Simulation summary

Calculations on ScGaAlN₃ [I4mm, tetragonal] with DD-RSH-CAM yield a computed E_g (direct) of 2.217 eV.
Calculations on CsAgPo [P4/nmm, tetragonal] with M06-SX yield a computed E_g (direct) of 0.910 eV.
Calculations on Al4AsSb3 [P3m1] with PBE0 yield a computed E_g (direct) of 1.560 eV.
Measurements on MgTiO3 (R-3) find a band gap of 3.7 eV (geikielite). Calculations on geikielite (magnesium titanate) [R-3, rhombohedral] with HSE06 hybrid DFT yield a computed E_g (direct) of 5.324 eV.